Simulation summary

[DFT-HSE06] Mg8Pt4Pd2ZnIn in P2/m (remark: doubtful: this method may have relaxed the cell to another structure than the given one): energy of mixing ΔE_mix (reference states: Mg4Pt2PdIn and Mg4Pt2PdZn, both in space group R-3m) = 1.859 meV per atom